Calculated properties

Q: What does HSE06+D3 give for an atomically thin sheet of 16H polytype of CdI₂ (P6₃mc) (thickness of 2 layers)?
A: The electron affinity is 3.6 eV.